First-principles data

We ran r2SCAN+rVV10 on SmSF (001) (P4/nmm) on a CaSnF6 (11-20) (R-3) substrate and found that its ideal work of separation is 0.92 J/m2, its shortest nearest-neighbour distance across the interface is 2.15 Å and its potential step due to the interface dipole is -0.67 eV. When Pnma Co2Si(100) on Fm-3m CeO2(111) is calculated with r2SCAN+rVV10 with HSE06 band edges (remark: this method failed a lab check: a barrier's change between two metals on one substrate), the Schottky barrier height for electrons is 0.74 eV and the Schottky barrier height for holes is 2.74 eV. When amorphous Al0.5Si0.5N1.17 on 4H-SiC is calculated with r2SCAN with hybrid band edges (remark: a learned potential made the glass; this method failed a lab check: barrier for electrons), the conduction-edge offset (Al0.5Si0.5N1.17 relative to 4H-SiC) is 1.142 eV. When MoO2 (010) (P21/c) on a LaZn5 (0001) (P6/mmm) substrate is calculated with r2SCAN+rVV10, the ideal work of separation is 1.93 J/m2, the shortest nearest-neighbour distance across the interface is 1.95 Å and the contact potential difference Φ(MoO2) − Φ(LaZn5) is 1.49 eV.